DFT results

a-InGaZnO4 (low density, 5.53 g/cc), O atom (neighbours Ga at 1.85 Å (which has 4 O), Zn at 1.92 Å (4 O), In at 2.14 Å (5 O), Zn at 2.42 Å (3 O); 2.54 Å from the defect) at an O vacancy (charge 0; the missing O was bonded to 1 Ga and 2 Zn; nearest metals Zn at 1.7 Å, Ga at 1.9 Å, Zn at 2.5 Å, Zn at 3.3 Å and Ga at 3.8 Å), 1 eV line broadening, absolute energy scale set by the measured peak of ZnO
functional: LAK with a full core hole on r2SCAN geometries
remark: such values missed their lab check; a learned potential made the glass; it may ionize in a larger cell
oxygen K-edge XAS onset (0.25 Mb cross-section threshold): 532.12 eV
O K-edge XAS intensity-weighted average energy (IWAE, 528–548 eV): 538.39 eV
location of the 1st of 3 maxima in the O K-edge absorption cross-section: 535.2 eV
position of the 2nd of 3 oxygen K-edge absorption peaks: 539.0 eV
O K-edge absorption peak energy (3rd of 3 peaks): 543.7 eV

amorphous In-Ga-Zn oxide (In:Ga:Zn = 1:3:6), O atom (neighbours Ga at 1.84 Å (which has 4 O), Zn at 1.94 Å (5 O), Zn at 2.31 Å (5 O), In at 2.34 Å (6 O)), defect-free, quenched sample 1, 1 eV broadening, energy scale calibrated to ZnO's measured peak
functional: LAK with a full core hole on r2SCAN geometries
remark: such values missed their lab check; a learned potential made the glass
oxygen K-edge XAS onset (0.25 Mb cross-section threshold): 531.75 eV
O K-edge XAS intensity-weighted average energy (IWAE, 528–548 eV): 538.51 eV
location of the 1st of 5 maxima in the O K-edge absorption cross-section: 533.4 eV
position of the 2nd of 5 oxygen K-edge absorption peaks: 535.1 eV
O K-edge absorption peak energy (3rd of 5 peaks): 537.2 eV
position of the 4th of 5 absorption peaks at the O K edge: 539.3 eV

In-Ga-Zn oxide (amorphous, 1:1:2 metal atomic ratio), O atom (neighbours Zn at 1.87 Å (which has 4 O), Zn at 1.92 Å (4 O), In at 2.12 Å (5 O); 3.22 Å from the defect) at an O vacancy (charge +2; the missing O was bonded to 1 In, 1 Ga and 2 Zn; nearest metals Zn at 2.4 Å, Zn at 2.4 Å, Ga at 2.6 Å, Zn at 3.3 Å and Ga at 3.4 Å), 1 eV line broadening, absolute energy scale set by the measured peak of ZnO
functional: LAK with a full core hole on r2SCAN geometries
remark: such values missed their lab check; a learned potential made the glass; includes a lasting rearrangement of the glass
oxygen K-edge XAS onset (0.25 Mb cross-section threshold): 531.12 eV
O K-edge XAS intensity-weighted average energy (IWAE, 528–548 eV): 538.24 eV
location of the 1st of 2 maxima in the O K-edge absorption cross-section: 534.6 eV
position of the 2nd of 2 oxygen K-edge absorption peaks: 539.5 eV

In-Ga-Zn oxide (amorphous, 4:1:1 metal atomic ratio), O atom (neighbours In at 2.06 Å (which has 5 O), In at 2.10 Å (5 O), In at 2.13 Å (5 O); 2.61 Å from the defect) at an O vacancy (charge 0; the missing O was bonded to 2 In and 2 Ga; nearest metals Ga at 1.5 Å, Ga at 1.7 Å, In at 2.3 Å, In at 2.4 Å and Ga at 3.4 Å), 1 eV line broadening, absolute energy scale set by the measured peak of ZnO
functional: r2SCAN with half a core hole
remark: such values missed their lab check; a learned potential made the glass; the structure isn't a minimum in HSE06
oxygen K-edge XAS onset (0.25 Mb cross-section threshold): 530.89 eV
O K-edge XAS intensity-weighted average energy (IWAE, 528–548 eV): 538.21 eV
location of the 1st of 2 maxima in the O K-edge absorption cross-section: 533.5 eV
position of the 2nd of 2 oxygen K-edge absorption peaks: 538.0 eV

In-Ga-Zn oxide (amorphous, 5:1:6 metal atomic ratio), O atom (neighbours Zn at 2.00 Å (which has 4 O), In at 2.04 Å (4 O), Zn at 2.05 Å (4 O)), undefected host, quenched structure no. 4, broadening width 1 eV, energies corrected to reproduce the experimental peak in ZnO
functional: LAK with a full core hole on r2SCAN geometries
remark: such values missed their lab check; a learned potential made the glass
oxygen K-edge XAS onset (0.25 Mb cross-section threshold): 530.43 eV
O K-edge XAS intensity-weighted average energy (IWAE, 528–548 eV): 538.21 eV
location of the 1st of 2 maxima in the O K-edge absorption cross-section: 533.8 eV
position of the 2nd of 2 oxygen K-edge absorption peaks: 544.9 eV

a-In-Zn-O (cation ratio In:Zn = 1:3), O atom (neighbours Zn at 1.97 Å (which has 4 O), Zn at 2.00 Å (4 O), Zn at 2.02 Å (5 O), In at 2.11 Å (6 O)), undefected host, quenched structure no. 1, broadening width 1 eV, energies corrected to reproduce the experimental peak in ZnO
functional: LAK with a full core hole on r2SCAN geometries
remark: such values missed their lab check; a learned potential made the glass
oxygen K-edge XAS onset (0.25 Mb cross-section threshold): 531.92 eV
O K-edge XAS intensity-weighted average energy (IWAE, 528–548 eV): 538.57 eV
location of the 1st of 3 maxima in the O K-edge absorption cross-section: 534.2 eV
position of the 2nd of 3 oxygen K-edge absorption peaks: 538.1 eV
O K-edge absorption peak energy (3rd of 3 peaks): 544.2 eV

amorphous In-Ga-Zn oxide (In:Ga:Zn = 10:1:1), O atom (neighbours In at 2.15 Å (which has 3 O), In at 2.17 Å (5 O), In at 2.19 Å (5 O), In at 2.37 Å (6 O); 2.45 Å from the defect) at an O vacancy (charge 0; the missing O was bonded to 3 In; nearest metals In at 1.5 Å, In at 1.9 Å, In at 2.6 Å, In at 3.0 Å and In at 3.5 Å), 1 eV broadening, energy scale calibrated to ZnO's measured peak
functional: r2SCAN with a full core hole
remark: such values missed their lab check; a learned potential made the glass
oxygen K-edge XAS onset (0.25 Mb cross-section threshold): 531.27 eV
O K-edge XAS intensity-weighted average energy (IWAE, 528–548 eV): 538.11 eV
location of the 1st of 3 maxima in the O K-edge absorption cross-section: 533.5 eV
position of the 2nd of 3 oxygen K-edge absorption peaks: 538.4 eV
O K-edge absorption peak energy (3rd of 3 peaks): 547.0 eV

In-Ga-Zn oxide (amorphous, 1:1:4 metal atomic ratio), O atom (neighbours Ga at 1.81 Å (which has 4 O), Zn at 1.86 Å (4 O), Zn at 2.03 Å (5 O)), undefected host, quenched structure no. 1, broadening width 1 eV, energies corrected to reproduce the experimental peak in ZnO
functional: r2SCAN with half a core hole
remark: such values missed their lab check; a learned potential made the glass
oxygen K-edge XAS onset (0.25 Mb cross-section threshold): 532.16 eV
O K-edge XAS intensity-weighted average energy (IWAE, 528–548 eV): 538.99 eV
location of the 1st of 4 maxima in the O K-edge absorption cross-section: 536.2 eV
position of the 2nd of 4 oxygen K-edge absorption peaks: 538.6 eV
O K-edge absorption peak energy (3rd of 4 peaks): 542.8 eV
position of the 4th of 4 absorption peaks at the O K edge: 545.1 eV

amorphous In2O3, O atom (neighbours In at 2.12 Å (which has 6 O), In at 2.12 Å (5 O), In at 2.19 Å (5 O)), defect-free, quenched sample 1, 1 eV broadening, energy scale calibrated to ZnO's measured peak
functional: r2SCAN with half a core hole
remark: such values missed their lab check; a learned potential made the glass
oxygen K-edge XAS onset (0.25 Mb cross-section threshold): 531.10 eV
O K-edge XAS intensity-weighted average energy (IWAE, 528–548 eV): 538.12 eV
location of the 1st of 2 maxima in the O K-edge absorption cross-section: 533.6 eV
position of the 2nd of 2 oxygen K-edge absorption peaks: 538.6 eV

In-Ga-Zn oxide (amorphous, 2:1:2 metal atomic ratio), mean spectrum of 8 random O atoms, undefected host, quenched structure no. 3, broadening width 1 eV, energies corrected to reproduce the experimental peak in ZnO
functional: r2SCAN with a full core hole
remark: such values missed their lab check; a learned potential made the glass
oxygen K-edge XAS onset (0.25 Mb cross-section threshold): 531.94 eV
O K-edge XAS intensity-weighted average energy (IWAE, 528–548 eV): 538.55 eV
energy of the absorption maximum in the single-peaked O K-edge spectrum: 534.9 eV

In-Ga-Zn oxide (amorphous, 3:1:2 metal atomic ratio), O atom (neighbours Ga at 1.85 Å (which has 4 O), Zn at 2.04 Å (4 O), In at 2.19 Å (6 O)), undefected host, quenched structure no. 1, broadening width 1 eV, energies corrected to reproduce the experimental peak in ZnO
functional: r2SCAN with a full core hole
remark: such values missed their lab check; a learned potential made the glass
oxygen K-edge XAS onset (0.25 Mb cross-section threshold): 531.72 eV
O K-edge XAS intensity-weighted average energy (IWAE, 528–548 eV): 538.17 eV
location of the 1st of 2 maxima in the O K-edge absorption cross-section: 534.0 eV
position of the 2nd of 2 oxygen K-edge absorption peaks: 544.0 eV

In-Ga-Zn oxide (amorphous, 4:2:3 metal atomic ratio), O atom (neighbours Ga at 1.80 Å (which has 4 O), Ga at 1.83 Å (4 O), In at 2.17 Å (6 O)), undefected host, quenched structure no. 2, broadening width 1 eV, energies corrected to reproduce the experimental peak in ZnO
functional: r2SCAN with half a core hole
remark: such values missed their lab check; a learned potential made the glass
oxygen K-edge XAS onset (0.25 Mb cross-section threshold): 532.91 eV
O K-edge XAS intensity-weighted average energy (IWAE, 528–548 eV): 539.23 eV
location of the 1st of 3 maxima in the O K-edge absorption cross-section: 536.6 eV
position of the 2nd of 3 oxygen K-edge absorption peaks: 538.5 eV
O K-edge absorption peak energy (3rd of 3 peaks): 546.7 eV

a-In-Ga-O (cation ratio In:Ga = 1:1), O atom (neighbours Ga at 1.87 Å (which has 4 O), Ga at 1.88 Å (4 O), Ga at 1.91 Å (3 O); 3.16 Å from the defect) at an O vacancy (charge 0; the missing O was bonded to 2 In and 1 Ga; nearest metals Ga at 1.5 Å, In at 1.7 Å, In at 2.7 Å, Ga at 3.1 Å and Ga at 3.2 Å), 1 eV line broadening, absolute energy scale set by the measured peak of ZnO
functional: LAK with a full core hole on r2SCAN geometries
remark: such values missed their lab check; a learned potential made the glass
oxygen K-edge XAS onset (0.25 Mb cross-section threshold): 532.83 eV
O K-edge XAS intensity-weighted average energy (IWAE, 528–548 eV): 538.88 eV
location of the 1st of 3 maxima in the O K-edge absorption cross-section: 535.3 eV
position of the 2nd of 3 oxygen K-edge absorption peaks: 540.4 eV
O K-edge absorption peak energy (3rd of 3 peaks): 544.4 eV

amorphous In-Ga-Zn oxide (In:Ga:Zn = 2:2:1), O atom (neighbours Ga at 1.88 Å (which has 5 O), In at 2.09 Å (5 O), In at 2.23 Å (6 O)), defect-free, quenched sample 1, 1 eV broadening, energy scale calibrated to ZnO's measured peak
functional: r2SCAN with a full core hole
remark: such values missed their lab check; a learned potential made the glass
oxygen K-edge XAS onset (0.25 Mb cross-section threshold): 531.62 eV
O K-edge XAS intensity-weighted average energy (IWAE, 528–548 eV): 538.48 eV
location of the 1st of 2 maxima in the O K-edge absorption cross-section: 534.2 eV
position of the 2nd of 2 oxygen K-edge absorption peaks: 536.2 eV

In-Ga-Zn oxide (amorphous, 1:3:2 metal atomic ratio), O atom (of a hydroxyl; neighbours Zn at 1.97 Å (which has 4 O), In at 2.11 Å (6 O); H at 0.984 Å; 0.98 Å from the defect) at interstitial H (charge +1; as a hydroxyl; nearest metals Zn at 2.5 Å, In at 2.7 Å, Zn at 2.8 Å, Ga at 3.0 Å and Zn at 3.0 Å), 1 eV line broadening, absolute energy scale set by the measured peak of ZnO
functional: r2SCAN with a full core hole
remark: such values missed their lab check; a learned potential made the glass
oxygen K-edge XAS onset (0.25 Mb cross-section threshold): 533.56 eV
O K-edge XAS intensity-weighted average energy (IWAE, 528–548 eV): 539.16 eV
energy of the absorption maximum in the single-peaked O K-edge spectrum: 538.7 eV

In-Ga-Zn oxide (amorphous, 5:1:3 metal atomic ratio), O atom (neighbours Zn at 1.91 Å (which has 4 O), Zn at 2.00 Å (4 O), Zn at 2.03 Å (5 O), In at 2.12 Å (5 O)), undefected host, quenched structure no. 1, broadening width 1 eV, energies corrected to reproduce the experimental peak in ZnO
functional: r2SCAN with half a core hole
remark: such values missed their lab check; a learned potential made the glass
oxygen K-edge XAS onset (0.25 Mb cross-section threshold): 531.99 eV
O K-edge XAS intensity-weighted average energy (IWAE, 528–548 eV): 538.88 eV
location of the 1st of 3 maxima in the O K-edge absorption cross-section: 536.8 eV
position of the 2nd of 3 oxygen K-edge absorption peaks: 538.5 eV
O K-edge absorption peak energy (3rd of 3 peaks): 544.4 eV